Simulation summary

YMg<sub>5</sub>Rh<sub>6</sub> (010) surface in Cmmm, No. 65, outermost layer Mg<sub>2</sub>Rh<sub>2</sub>, subsurface YMgRh<sub>2</sub> by DFT-r2SCAN => E<sub>vac</sub> − E<sub>F</sub> 4.25 eV